Computed values

NbVInC [P$\bar{3}$m1, #164] (wavelength: 633, thickness: 10) was studied in DFT (PBEsol), where its CIELAB yellow-blue coordinate b* equals -2, its chroma C* equals 3, its flat-surface solar absorptance equals 46 %, its visible light transmittance of a film 10 nm thick equals 20 %, its hyperbolic bandwidth equals 0.00 eV and its polarization contrast in reflectance at 633 nm equals 2 points.
The (100) surface of Zn2CoTa2O8 [C2/c] was studied in r2SCAN meta-GGA, where its IP equals 4.28 eV.
Within r2SCAN meta-GGA, the (010) surface of Ni5Si [Cmmm] is found to have an E$_{surf}$ of 2.40 J/m^2.
Within r²SCAN+rVV10, YSc$_{3}$S$_{6}$ [P2$_{1}$/m, #11] is found to have an incompressibility of 87 GPa.
CaZrSb [P4/nmm] was studied in r2SCAN meta-GGA, where its formation energy per atom equals -0.92 eV per atom.
UTiNb2O10 [Fddd] was studied in Boltzmann equation in r²SCAN, where its ratio of coherence conductivity κ$_{c}$ to total lattice thermal conductivity κ$_{L}$ at room temperature (BTE with the r2SCAN functional) equals 33.00 %, its κ$_{L}$ anisotropy (max/min) at room temperature from the r²SCAN phonon BTE equals 1.52, its lowest directional κ$_{L}$ at room temperature (r2SCAN, phonon BTE) equals 2.09 W/(m K), its average frequency-normalised phonon linewidth at room temperature (Boltzmann transport, r2SCAN) equals 4.30 % and its directionally averaged lattice contribution to the thermal conductivity at room temperature (DFT, r2SCAN) equals 2.71 W/(m K).
La$_{3}$Sb$_{2}$Te [Immm, #71] was studied in r²SCAN+rVV10, where its net spin moment equals 0.00 μ_B/atom.
InAlO$_{3}$ [P6$_{3}$/mmc, #194] was studied in r2SCAN meta-GGA, where its splitting between the lowest and next conduction bands at the conduction band minimum equals 1.76 eV, its minimum energy spacing between the highest and second-highest valence bands near the band edge equals 0.12 eV, its minimum eigenvalue of the hole effective-mass tensor equals 1.20 m_0, its m$_{h}$* along the heaviest direction equals 3.06 m_0, its energy separation between the VBM and the opposite-spin valence band edge equals 0.00 eV and its VB1–VB2 splitting at the VBM equals 0.53 eV.